Calculated properties

compound	space group	method	maximum zone-centre vibrational frequency of the computational cell [cm-1]
CoGe2	Fm-3m	r²SCAN	245.3